First-principles data

1. Hg5S4Se (I4/mmm), on the lattice of Pb5S4Se: HSE06 hybrid DFT electronic DOS in a window of about ±0.2 eV centered on the Fermi energy 0.511 states/eV per atom
2. L10 titanium aluminide, +3.6% shear strain between [001] and [110]: SCAN electronic DOS in a window of about ±0.2 eV centered on the Fermi energy 0.782 states/eV per atom, mean Fermi speed 4.090 10⁵ m/s, strain energy E_s 8.406 meV atom⁻¹, shear stress τ 4.597 GPa